Simulation summary

When Ti₂CN in R3̄m is calculated with DFT-PBEsol, the lattice constant a is 3.002 Å, the lattice constant c is 14.74 Å, the density is 5.272 g/cm³, the mean distance to the nearest neighbour is 2.123 Å and the shortest distance between two atoms is 2.121 Å.
When a sheet of Ge2Si in I4/mmm (2 layers) is calculated with DFT-r2SCAN (remark: doubtful), the density of states within about 0.2 eV of the Fermi level is 0.337 states/eV per atom.
We ran MACE-MPA-0 (machine-learned potential) on S_P (next to 2 B) in GaB₂P₃ in I4̄m2 (1 in 15) and found that its substitution energy is 0.20 eV.
When a 2D slab of Sb₆SSe₄Te₄ in Cm (1 layer) is calculated with DFT (LDA) (remark: doubtful), the ionization energy is 5.49 eV.
We ran DFT-PBE on the (112̄0) ordered Mg₀.₅Zn₀.₅O surface in R3m (4.9 Å film) and found that its mean distance to the nearest neighbour is 1.905 Å, its distance between the film's outermost nuclei is 3.273 Å and its shortest distance between two atoms is 1.864 Å.
We ran SevenNet-l3i5 (machine-learned potential) on V_O⁰ (site 2 of 4) in Y₂TaNbO₈ in C2 (24-atom cell, from the pure elements) and found that its formation energy is 6.33 eV.
When the (0001) Mo₃InSe₃ surface in P6₃/m (6.7 Å film) is calculated with MACE-MPA-0 (machine-learned potential), the surface energy is 0.75 J/m².
When the (0 1 0) Cd₃SSeTe surface in Cm (6.6 Å film) is calculated with DFT-PBE, the calculated band gap is 1.53 eV.
When the (1 0 0) GaIn₂NAs₂ surface in I4̄m2 (6.0 Å film) is calculated with PBE+D3(BJ), the work function is 4.45 eV.
When the (0001) surface of RuIr2 in P-3m1 (6.7 Å film) is calculated with PW91 (remark: doubtful: it includes the strain energy of another functional's geometry), the surface energy is 1.99 J/m².
We ran SCAN on a (112̄0)-cut slab of GeTe (about 13 Å thick, with Pb for the outermost Ge) and found that its ionization energy is 4.20 eV.
When a neutral As-on-P antisite (site 2 of 3) in In5P3AsSb in Cm (30-atom cell, from the pure elements) is calculated with PET-OMat-S+D3(BJ) (machine-learned potential), the formation energy is 0.01 eV.
When RuGa₃ in P4₂/mnm is calculated with DFT (LDA), the calculated band gap is 0.29 eV.
We ran DFT-r2SCAN on Bi_Mo in LiMoC₂ in R3̄m (1 in 7) (remark: doubtful) and found that its substitution energy is 6.85 eV.
We ran DFT-PBEsol on AgCuAl in P3m1 and found that its lowest optical phonon at the zone centre (negative if imaginary) is 83.83 cm⁻¹.
We ran PET-OMat-S+D3(BJ) (machine-learned potential) on InGaSe₃ in R3m and found that its shear modulus (Hill average) is 17.70 GPa, its Young's modulus (Hill average) is 45.91 GPa, its elastic constant C11 is 88.37 GPa, its elastic constant C12 is 32.59 GPa, its elastic constant C13 is 16.46 GPa and its elastic constant C33 is 50.17 GPa.
We ran MACE-MPA-0 (machine-learned potential) on V_Ge⁰ in Mg₂SnGeO₆ in R3 (40-atom cell, from the pure elements) and found that its formation energy is 10.63 eV.
When V_Y⁰ in M'-type YTaO₄ (24-atom cell, from the pure elements) is calculated with DFT-r2SCAN (remark: doubtful: it includes the strain energy of another functional's geometry), the formation energy is 15.46 eV.
We ran DFT (LDA) on a sheet of CrPS4 in C2/m (1 layer) and found that its hole mass (harmonic mean over directions) is 0.960 m_e and its largest spin moment on one atom is 2.897 μB.
We ran SevenNet-0 (machine-learned potential) on Sn_Cu in L12 AlCu₃ (1 in 24) and found that its substitution energy is 0.90 eV.
We ran HSE06@PBE on P_O (site 1 of 2) in PbAl₂SnO₆ in R3 (8.33% P) and found that its calculated widest gap near the Fermi level is 0.812 eV, its calculated gap between filled and empty levels is 0.812 eV, its net spin moment of the cell is 0.996 μB and its largest spin moment on one atom is 0.238 μB.
We ran DFT-PBEsol on the (112̄0) Co₆Cu surface in R3̄m (6.1 Å film) and found that its magnetic moment is 1.48 μB per atom.
When the (1 0 0) SnCd₂F₆ surface in I4/mmm (4.0 Å film) is calculated with HSE06@PBE, the ionization energy is 6.86 eV.
When ordered Ge₀.₅Si₀.₅O₂ in P2₁ is calculated with PET-MAD-S 1.6 (machine-learned potential), the volume is 14.5 Å³ per atom.
When the (0001) CoAlO₃ surface in R3̄ (12.9 Å film) is calculated with DFT-PBEsol, the mean distance to the nearest neighbour is 1.830 Å, the distance between the film's outermost nuclei is 10.81 Å and the shortest distance between two atoms is 1.744 Å.
When the (1 1 0) ordered Sn₀.₂₅Si₀.₇₅ surface in C2/m (7.7 Å film, hydrogen-capped) is calculated with DFT-r2SCAN, the surface energy relative to the bulk and H2 molecules is 0.264 J/m².
When the (1 0 0) ordered InTe₀.₅S₀.₅ surface in Pmn2₁ (4.3 Å film) is calculated with DFT-PBE, the calculated smallest direct gap is 1.390 eV.
We ran DFT-r2SCAN on the (112̄0) AlB2-type MoB₂ surface (10.6 Å film) and found that its surface energy is 2.18 J/m².
We ran DFT-PBE on S_N (next to 2 Hf and 4 Ti) in Hf₃TiC₂N₂ in P4mm (1 in 8) and found that its substitution energy is 1.12 eV.
When the (0 0 1) eta-AuSn₄ surface in Ccce (13.1 Å film) is calculated with DFT-PBE, the work function is 4.22 eV.
We ran SevenNet-0 (machine-learned potential) on Sc₂AlGaSiO₈ in Cm and found that its volume is 10.7 Å³ per atom.
We ran DFT-r2SCAN on Th₈CdCu₃ in P422 (remark: doubtful: the k-mesh, or the interpolation on it, may be too coarse) and found that its lattice constant a is 7.504 Å and its lattice constant c is 5.643 Å.